{"compound": "clean (-111) face of ZrO2 in the monoclinic phase", "system": "C atom (in C4H9O; bonded to O and 3 C) of reacted tBuOH (split into C4H9O (on Zr) and H (on O)), adsorbate coverage of 0.75 per nm²", "method": "PBEsol ΔSCF on r²SCAN+rVV10 geometries", "remark": "not checked against measurements; other products may be lower", "core-level C 1s binding-energy shift (relative to C bonded to O and 3 C in gaseous tBuOH) [eV]": -0.88}
{"compound": "OH-terminated amorphous SiO2 (4.1 OH nm⁻²)", "system": "C atom (in a molecule with no bond to the surface; bonded to 3 H and Si; one of 3 alike) of intact adsorbed SiMe3(NEt2), adsorbate coverage of 0.69 per nm²", "method": "PBEsol ΔSCF on r²SCAN+rVV10 geometries", "remark": "not checked against measurements; one small patch, and a learned potential made the glass; the surface is metastable, as it has a lower form; at best metastable, as a reacted form is lower", "core-level C 1s binding-energy shift (relative to C bonded to 3 H and Si in gaseous SiMe3(NEt2)) [eV]": -0.06}